Task: estimate the EAM (force field) result for the (0 1 0) facet of intermetallic AuAg₃ [C2/m] (7.2 Å film).
Answer: surface formation energy 1.12 J/m^2

Q: What does r²SCAN give for the (1 1 0) facet of intermetallic RhPt₅Pd₄ [P4/mmm] (3.9 Å film)?
A: The surface formation energy is 2.03 J/m^2.

Task: estimate the HSE result for the (0 1 0) facet of intermetallic PdAu₂Sn₄ [C2/m] (8.3 Å film) (remark: doubtful: it includes the strain energy of another functional's geometry).
Answer: surface formation energy 0.80 J/m^2

Task: estimate the GGA-PBEsol result for the (0 1 0) facet of As1 Mo2 P3 [Cm] (9.4 Å film).
Answer: surface formation energy 2.44 J/m^2

Q: What does PET-OMat-S (machine-learned potential) give for the (1 1 0) facet of intermetallic TaNbMoMn [P4mm] (13.2 Å film)?
A: The surface formation energy is 2.49 J/m^2.

Task: estimate the HSE result for the (112̄0) facet of Ga1 Hg1 Sb1 Te1 [R3m] (6.6 Å film) (remark: doubtful: it includes the strain energy of another functional's geometry).
Answer: surface formation energy 0.30 J/m^2

Task: estimate the HSE03 result for the (101̄0) facet of N1 O2 Zr8 [P3̄m1] (11.7 Å film) (remark: doubtful: it includes the strain energy of another functional's geometry).
Answer: surface formation energy 1.58 J/m^2

Q: What does HSEsol+SOC give for the (100) surface of CsRbOsO4 [I-4] (6.6 Å film) (remark: doubtful: it includes the strain energy of another functional's geometry)?
A: The surface formation energy is 0.13 J/m^2.

Q: What does HSE give for the (11-20) surface of BaPt [P63/mmc] (10.0 Å film) (remark: doubtful: it includes the strain energy of another functional's geometry)?
A: The surface formation energy is 0.61 J/m^2.

Q: What does r²SCAN give for the (1 1 0) facet of N3 O2 Ti8 [C2/m] (15.1 Å film) (remark: doubtful: it includes the strain energy of another functional's geometry)?
A: The surface formation energy is 2.12 J/m^2.

Task: estimate the PBEsol+SOC result for the (1 1 0) facet of plutonium bismuthide [Fm3̄m] (8.9 Å film) (remark: not the ground state).
Answer: surface formation energy 1.02 J/m^2

Q: What does BEEF-vdW give for the (010) surface of V5Cu [Cmmm] (12.0 Å film) (remark: doubtful: it includes the strain energy of another functional's geometry)?
A: The surface formation energy is 2.94 J/m^2.

Q: What does PET-OMat-S (machine-learned potential) give for the (1 1 0) facet of yttrium bismuth sulfide (Y₅Bi₄S) [I4/m] (13.6 Å film)?
A: The surface formation energy is 0.69 J/m^2.

Q: What does r²SCAN give for the (1 0 0) facet of Ge1 Sc2 Te4 [I4̄m2] (5.8 Å film)?
A: The surface formation energy is 0.20 J/m^2.

Q: What does HSE12s give for the (100) surface of Hf2TaNbO8 [Cmm2] (10.2 Å film) (remark: doubtful: it includes the strain energy of another functional's geometry)?
A: The surface formation energy is 0.67 J/m^2.

Task: estimate the r²SCAN result for the (0 0 1) facet of intermetallic CoPt₂ [Cmcm] (3.8 Å film) (remark: doubtful: it includes the strain energy of another functional's geometry).
Answer: surface formation energy 2.14 J/m^2